Within rev-vdW-DF2 with spin-orbit coupling, a parallel bilayer of PtS2 in AbC BcA stacking (sites lettered from the bottom, anions in capitals) (remark: not checked against measurements) is found to have a highest valence-band energy minus the top-side vacuum energy, at 0.27 of the way from the Γ point to the K point of -6.129 eV, a wavefunction weight on layer 1 from the bottom at the valence band edge Ev of 50 %, a wavefunction weight on layer 2 from the bottom at the valence band edge Ev of 50 %, a conduction band minimum (CBM) relative to the top-side vacuum level, at 0.50 of the way from Γ to M of -4.938 eV, a layer-resolved CBM weight (layer 1, numbered bottom to top) of 50 % and a layer-resolved CBM weight (layer 2, numbered bottom to top) of 50 %.
An O atom (neighbours Zn at 1.93 Å (which has 4 O), Zn at 1.97 Å (4 O), Zn at 2.00 Å (4 O), Zn at 2.01 Å (5 O); 3.9 Å from the defect) at an O vacancy holding one H (charge -1; as H on metal; the missing O was bonded to 1 In, 2 Ga and 1 Zn; nearest metals Ga at 1.8 Å, In at 2.5 Å, Ga at 2.5 Å, Zn at 2.7 Å and Zn at 2.9 Å) in a-InGaZnO4 (low density, 5.53 g/cc) was studied in LAK on r²SCAN geometries (remark: such values missed their lab check; a learned potential made the glass; it may ionize in a larger cell; metals trap two of the electrons, and in HSE06 such forms are almost never as stable as charge +1; includes a lasting rearrangement of the glass; the sign means little, as η is near 1), where its C_Q(¹⁷O) equals -1.63 MHz and its EFG asymmetry parameter η equals 0.91.
the reaction MoO(NH2)Cl4* → MoO(HCl)(NH)Cl3* on Mo/N-terminated β-Mo2N(001) was studied in RPBE//rev-vdW-DF2 (remark: this method puts whole depositions too far uphill), where its reaction energy with each species adsorbed separately equals 0.50 eV.
Within DFT-r2SCAN, three-coordinated Si defect (2 × Si, 1 × O neighbors) near the interface of Si(001) with SiO2 (1.2 Å into the Si from interface 1, total charge 0, reaction: Si• + HF → Si-F + H) (remark: one path at one site in one model; the released atom ends up bonded, not free; more than one step, with one saddle converged; only H's modes are counted, with one too many at the saddle; not checked against measurements) is found to have a ΔE_ZPE‡ (forward, H) of -0.203 eV, a ZPE correction to the forward barrier (D) of -0.144 eV, a change in reverse barrier height due to zero-point energy, H case of -0.104 eV, a zero-point contribution to the barrier of the back reaction with deuterium of -0.073 eV, a ZPE correction to ΔE_rxn with ordinary hydrogen (protium) of -0.099 eV and a zero-point energy correction to the reaction energy, with deuterium of -0.070 eV.
Within optB88-vdW//rev-vdW-DF2, HCN(ads) on Al3Ta(110) with Al termination (remark: the same calculation in rev-vdW-DF2 missed its lab check) is found to have a chemisorption or physisorption energy (negative if bound) of -1.31 eV and a formation energy E_f with respect to gaseous CH4, NH3 and H2 of 1.79 eV.
Within DFT-r2SCAN, an extra H atom in amorphous Ti37Al27C36 (in one cell, at the highest saddle of the easiest endless path, with nearby atoms Al 1.78, Ti 1.89, Ti 2.19 Å away, without zero-point energy) (remark: not checked against measurements; for H in metallic glasses such barriers are mostly above the measured ones; a learned potential made the glass) is found to have a permeation activation energy EP per atom with respect to H2 gas of 0.57 eV and an activation energy for diffusion Qd of 0.89 eV.
rhombohedral Ni4Ti3 [R-3] (r2SCAN-relaxed structure) was studied in r²SCAN + Boltzmann transport with a constant mean free path (remark: not checked against measurements), where its transverse Lorentz-force magnetoresistance Δρ/ρ (mean over three axes, B × MFP = 100 T nm) equals 2.9 %, its transverse Lorentz-force magnetoresistance Δρ/ρ (mean over three axes, B × MFP = 1000 T nm) equals 62 %, its orbital Δρ∥/ρ0 averaged over three axes at Bℓ = 100 T·nm equals 1.7 % and its orbital Δρ∥/ρ0 averaged over three axes at Bℓ = 1000 T·nm equals 31 %.
Within rev-vdW-DF2, O atom adsorbed on Rh(211) at an O precoverage of 16.9 nm⁻² (surface cell area 1.07 nm²) (remark: the surface itself rearranges; an adsorbed state may be short-lived; the layer has a lower arrangement that the search missed; may include a further rebuilding of the surface; the layer is metastable) is found to have a Bader charge on the adsorbate (net) of -0.70 e, a ΔΦ (after minus before adsorption) of -0.10 eV and a wavenumber of the stiffest harmonic adsorbate mode of 504 cm-1.
Within ωB97M-V//PBE0-D3(BJ), the gas-phase reaction NbBr4 → NbBr3 + Br (remark: not checked against measurements) is found to have a DH_298 (bond dissociation enthalpy) of 321.0 kJ mol⁻¹, a reaction free energy at 298 K and 1 bar of 277 kJ mol⁻¹, a reaction free energy at 500 K and 1 bar of 246 kJ mol⁻¹ and a reaction free energy at 700 K and 1 bar of 215 kJ mol⁻¹.
gaseous CoCl(CO)2 (name: dicarbonylchlorocobalt) was studied in ωB97M-V//ωB97X-D3(BJ) (remark: not checked against measurements), where its vertical ionization potential equals 8.96 eV and its IP_ad equals 8.45 eV.
scission of surface-bound CCC into surface-bound C2 and a carbon adatom on the Al/Co termination of CoAl(110) was studied in optB88-vdW//rev-vdW-DF2 (remark: the same calculation in rev-vdW-DF2 missed its lab check; the program warned about an electronic state), where its transition-state energy relative to the adsorbed reactant equals 1.20 eV.
the gas-phase dissociative ionization e⁻ + ReO2Cl2 → ReO2Cl + Cl⁺ + 2 e⁻ was studied in PBE0-D3(BJ)//ωB97X-D3(BJ) (remark: not checked against measurements), where its thermodynamic threshold energy at 0 K equals 16.33 eV.
Within rev-vdW-DF2, substitutional Ag at the Ta site 0.8 Å below the Si-terminated TaSi2(10-12) surface (remark: this method missed its lab check on pure metals) is found to have a reaction energy ΔE for host + Ag(s) → Ag-substituted host + Ta(s) of 1.82 eV and an E_seg (vs. equivalent site 4.2 Å deep, negative when this site is preferred) of -1.83 eV.
Within DFT-PBEsol, delta-Al3Ni2 (remark: not checked against measurements) is found to have a resistivity–mean free path product for transport along a, constant-λ approximation of 11.8 ×10⁻¹⁶ Ω m², a (ρ₀λ)_c, constant mean free path of 18.7 ×10⁻¹⁶ Ω m² and a direction-averaged ρ₀λ product (constant mean free path approximation) of 13.5 ×10⁻¹⁶ Ω m².
A Zn atom (bonded to 3 O and 1 H; to 4 O without the defect; 1.75 Å from the defect) at an O vacancy holding one H (charge +1; as H on metal; the missing O was bonded to 2 Ga and 2 Zn; nearest metals Zn at 1.6 Å, Zn at 1.9 Å, Ga at 3.1 Å, Zn at 3.1 Å and Ga at 3.2 Å) in amorphous Ga-Zn oxide (Ga:Zn = 1:1) was studied in DFT-r2SCAN (remark: such values missed their lab check; a learned potential made the glass; includes a lasting rearrangement of the glass), where its nuclear quadrupole coupling constant C_Q of ⁶⁷Zn equals 8.4 MHz and its EFG asymmetry parameter η equals 0.87.
Within HISS, a Si vacancy near the interface of SiO2 on Si0.75Ge0.25(001) strained to Si (8.9 Å into the Si0.75Ge0.25 from interface 2, at a site bonded to 1 Ge + 3 Si) (remark: one site in one model; one charge is only metastable; not converged with the cell's size; the same calculation in HSE06 missed its lab check) is found to have a thermodynamic charge transition level ε(+2/+1) referenced to the Si0.75Ge0.25 valence band maximum of -0.23 eV.
Within DFT-PBEsol, perovskite (SrTiO3)_8 containing 4 substitutional Ca at Sr positions (one quasi-random cell, (110) film at 0% biaxial strain, space group Pm) (remark: not checked against measurements; the perovskite cell's tilts and polarity may come from its cation order; for one orientation of the dopants) is found to have a strain energy with respect to the stress-free structure of 2.6 meV per formula unit.
one Au atom on free-standing monolayer 1H-MoS2 with one Mo vacancy was studied in HSE06+rVV10 on r²SCAN+rVV10 geometries (remark: not checked against measurements; leaving the opening costs more), where its energy barrier for passing through the monolayer from the landing site equals 0.09 eV and its barrier to cross the sheet from its most stable binding site equals 0.35 eV.
Within r²SCAN+rVV10//rev-vdW-DF2, the reaction Al(MeCp)Cl* → AlCl* + (MeCp)* on Al/Sc-terminated Al3Sc(111) (remark: this method puts whole depositions too far uphill) is found to have a reaction energy with each species adsorbed separately of -0.61 eV.
Within PBE0-D3(BJ), gaseous Cr(iPr-amd)3 (iPr-amd: N,N'-diisopropylacetamidinato) is found to have a μ of 0.10 D, a HOMO level of -5.20 eV, a calculated frontier orbital energy gap of 4.96 eV, a ZPE of 1932.8 kJ mol⁻¹, an absolute entropy at 298 K (standard state) of 960 J/(mol K) and a harmonic wavenumber of the strongest infrared band of 1596 cm-1.
Within DFT-HSE06, Ce on Al's site in wurtzite AlN [P63mc] (remark: not checked against measurements) is found to have a PL FWHM (300 K, electron capture, initial charge +1) of 0.63 eV.
Within ωB97M-V//ωB97X-D3(BJ), gaseous Si(OH)(OEt)2 (name: diethoxo(hydroxo)silicon) (remark: not checked against measurements) is found to have a vertical ionization potential of 7.49 eV, an IP_ad of 5.93 eV, a vertical EA of 0.56 eV, an EA_adiab of 1.56 eV and an anion vertical detachment energy of 2.50 eV.
A Ga atom (bonded to 4 O; to 5 O without the defect; 3.02 Å from the defect) at an O vacancy holding one H (charge +1; as H on metal; the missing O was bonded to 3 Ga; nearest metals Ga at 1.7 Å, Ga at 1.8 Å, Ga at 2.4 Å, Ga at 3.0 Å and Ga at 3.1 Å) in amorphous Ga2O3 (a-Ga2O3) was studied in HSE06 on r²SCAN geometries (remark: such values missed their lab check; a learned potential made the glass; includes a lasting rearrangement of the glass), where its gallium-71 quadrupolar coupling C_Q equals 23.1 MHz.
Within RPBE on rescaled r²SCAN geometries, a freestanding 0.99 nm (110) film of tetragonal CuAl2 (copper dialuminide) [I4/mcm] (9-layer slab, Al-terminated on both sides, outermost Al–Al interlayer spacing 1.35 Å before relaxation, ordered H adlayer on the top surface at 4.9 atoms/nm², transport along [001] at 300 K) (remark: not checked against measurements) is found to have a conductance per unit width in the ballistic limit of 8.61 G₀/nm, a Sharvin conductance per unit cross section GSh/A of 0.661 ×10¹⁵ S/m², an area-normalized ballistic conductance relative to bulk of 0.585, a σ/σ_bulk (same constant τ) of 0.367 and a ballistic conductance relative to the clean film along the same crystal direction of 0.733.